N12 gives the (010) facet of orthorhombic WMoGe2Si2 in Amm2 (4.6 Å film) (remark: doubtful) a density of states within about 0.2 eV of the Fermi energy of 0.670 states/eV per atom.
GGA-PBEsol gives the (010) surface of IrP2 in P21/c (8.7 Å film) a workfunction of 5.2 eV.
LDA gives the (11-20) surface of LiVSe2 in R3m (16.8 Å film) (remark: doubtful: it includes the strain energy of another functional's geometry) a surface energy γ of 1.1 J m-2.
MACE-MPA-0 (machine-learned potential) gives the (100) surface of KNaSmNbO5 in P4/nmm (11.3 Å film) a surface energy γ of 0.7 J m-2.